Within rev-vdW-DF2//r²SCAN+rVV10, the reaction O-H* + HfCl4 → O-HfCl3* + HCl at a full inhibitor layer of 1,2-ethanedithiol (bound by ethanedithiol + OH* → C2H5S2* + H2O; 3.3 per nm²) on amorphous HfO2 with 6.7 OH/nm² (lateral cell area: 1.19 nm²) (remark: not checked against measurements; one patch of a glass that a learned potential made) is found to have an energy of the adsorbed products relative to the separated reactants of -0.84 eV.

The reaction O-[C3H9Si]* + Si(NCO)4 → O-Si(NCO)3* + [C3H9Si]NCO at a full inhibitor layer of (dimethylamino)trimethylsilane (bound by SiMe3(NMe2) + H* → SiC3H9* + C2H7N; 2.8 per nm²) on amorphous SiO2 with 4.1 OH/nm² (lateral cell area: 1.45 nm²) was studied in rev-vdW-DF2//r²SCAN+rVV10 (remark: not checked against measurements; one patch of a glass that a learned potential made; the slab has a lower form), where its energy of the adsorbed products relative to the separated reactants equals -0.53 eV.

The reaction MoOF3* + H2 → MoHF3(OH)* on native Mo oxide modelled as amorphous MoO3 at an OH density of 4.1 nm⁻², after the reaction O-H* + MoOF4 → O-MoOF3* + HF (lateral cell area: 1.46 nm²) was studied in HSE06-D3(BJ)//r²SCAN+rVV10 (remark: not checked against measurements; one patch of a glass that a learned potential made; the precursor's own reaction is doubtful), where its energy of the adsorbed products relative to the separated reactants equals 1.02 eV.

The reaction NH2* + HexSH → C6H13S* + NH3 (HexSH = hexanethiol) on a-Si3N4 with an areal density of 4.3 per nm² for NH2 and 4.3 per nm² for NH (lateral cell area: 1.16 nm²) was studied in ωB97M-V//r²SCAN+rVV10 (remark: not checked against measurements; its edge-sharing tetrahedra may be unusually reactive; one patch of a glass that a learned potential made; the slab has a lower form), where its energy of the adsorbed products relative to the separated reactants equals -0.97 eV and its product desorption energy equals 0.54 eV.

The reaction HfCl4 → HfCl3* + Cl* at a full inhibitor layer of isopropanol (bound by iPrOH → C3H7O* + ½ H2; 3.4 per nm²), less one molecule per cell, on bare Cu(111) (1.48 nm² cell) was studied in r²SCAN+rVV10 (remark: not checked against measurements), where its energy of the adsorbed products relative to the separated reactants equals -1.00 eV.

Within r²SCAN+rVV10, the reaction Ru(chd)(CO)3 → Ru(chd)(CO)2* + CO* (Ru(chd)(CO)3 = tricarbonyl(1,3-cyclohexadiene)ruthenium) on OH-terminated disordered RuO2 layer on Ru(0001) at 3.8 OH/nm², modelling native ruthenium oxide (lateral cell area: 1.57 nm²) (remark: not checked against measurements; one patch of a glass that a learned potential made) is found to have an energy of the adsorbed products relative to the separated reactants of -0.97 eV.

Within optB88-vdW//r²SCAN+rVV10, the reaction RuCp2 → C10H9Ru* + H* (by C-H scission, with the H going to the surface's O; RuCp2 = bis(cyclopentadienyl)ruthenium) on W(110), with half a layer of O in threefold hollows (2×1) (1.13 nm² cell) (remark: not checked against measurements) is found to have an energy of the adsorbed products relative to the separated reactants of -0.36 eV.

Within optB88-vdW//r²SCAN+rVV10, the reaction O-H* + Ru(dmbd)(CO)3 → O-Ru(CO)3(dmbd·H)* (Ru(dmbd)(CO)3 = tricarbonyl(2,3-dimethylbutadiene)ruthenium) on dimerized Si(100)-(2×1) slab bearing one OH per dimer along one side of the row and one H per dimer along the other (lateral cell area: 1.18 nm²) (remark: not checked against measurements) is found to have an energy of the adsorbed products relative to the separated reactants of -0.59 eV.

The reaction C5H9O2* → C5H9O* + O* at a full inhibitor layer of pivalic acid (bound by tBuCOOH → C5H9O2* + ½ H2; 3.9 per nm²) on bare TiN(100) (1.78 nm² cell) was studied in RPBE//r²SCAN+rVV10 (remark: r2SCAN+rVV10 missed its lab check on layers' densities and losses; the products may lie far above their lowest places), where its ΔE_rxn to the adsorbed products equals 2.08 eV.

The reaction [C6H6N]* + Ru(tmm)(CO)3 → [C6H6N]Ru(tmm)(CO)2* + CO (Ru(tmm)(CO)3 = tricarbonyl(trimethylenemethane)ruthenium) at a full inhibitor layer of aniline (bound by aniline + OH* → C6H6N* + H2O; 3.6 per nm²), less one molecule per cell, on OH-terminated wz-CoO(0001), 5.7 bridge-bonded OH per nm², a model for cobalt's native oxide (lateral cell area: 1.40 nm²) was studied in r²SCAN+rVV10 (remark: not checked against measurements; other bonds change too), where its energy of the adsorbed products relative to the separated reactants equals 1.49 eV and its net reaction energy with reactants and products at infinite separation equals 1.57 eV.

The reaction Ir(MeCp)(chd) → Ir(chd)* + MeCp* (Ir(MeCp)(chd) = (1,3-cyclohexadiene)(methylcyclopentadienyl)iridium) on bare Ru(0001) surface (lateral cell area: 1.01 nm²) was studied in rev-vdW-DF2//r²SCAN+rVV10 (remark: not checked against measurements), where its energy change from isolated reactants to adsorbed products, surface annealed equals -3.73 eV.

Within RPBE//r²SCAN+rVV10, the reaction Ru(EtCp)(NC4H4) → Ru(NC4H4)* + EtCp* (Ru(EtCp)(NC4H4) = (ethylcyclopentadienyl)(pyrrolyl)ruthenium) on bare Pt(111) surface (lateral cell area: 1.07 nm²) (remark: not checked against measurements; its electronic state is in doubt) is found to have an energy of the adsorbed products relative to the separated reactants of 0.36 eV.

Within r²SCAN+rVV10, the reaction Hf(NEtMe)4 → C12H31HfN4* + H* (by C-H scission; Hf(NEtMe)4 = tetrakis(ethylmethylamido)hafnium) on bare NiSi(010), in the setting Pnma, whose b is the shortest axis (2.26 nm² cell) (remark: not checked against measurements; the slab has a lower form) is found to have an energy of the adsorbed products relative to the separated reactants of -2.53 eV.

The reaction CoCp(CO)2 → Co(CO)2* + C5H5* (CoCp(CO)2 = dicarbonyl(cyclopentadienyl)cobalt) at a full inhibitor layer of acetylacetone (enol) (bound by Hacac → C5H7O2* + ½ H2; 2.7 per nm²), less one molecule per cell, on bare Co(0001) surface (lateral cell area: 1.47 nm²) was studied in optB88-vdW//r²SCAN+rVV10 (remark: not checked against measurements; other bonds change too), where its energy of the adsorbed products relative to the separated reactants equals -1.19 eV.

The reaction Ru(tmm)(CO)3 → Ru(tmm)(CO)2* + CO* (Ru(tmm)(CO)3 = tricarbonyl(trimethylenemethane)ruthenium) at a full inhibitor layer of (dimethylamino)trimethylsilane (bound by SiMe3(NMe2) → SiC5H14N* + ½ H2; 1.9 per nm²) on bare Ir(111) surface (lateral cell area: 1.59 nm²) was studied in optB88-vdW//r²SCAN+rVV10 (remark: not checked against measurements; the inhibitors move aside, over an unknown barrier), where its energy of the adsorbed products relative to the separated reactants equals -0.84 eV.

Within rev-vdW-DF2//r²SCAN+rVV10, the reaction MoO2Cl2 → MoO2Cl* + Cl* at a full inhibitor layer of butanethiol (bound by BuSH → C4H9S* + ½ H2; 5.0 per nm²) on Mo(110), with half a layer of O in threefold hollows (2×1) (1.82 nm² cell) (remark: not checked against measurements; the inhibitors move aside, over an unknown barrier) is found to have an energy of the adsorbed products relative to the separated reactants of 0.22 eV.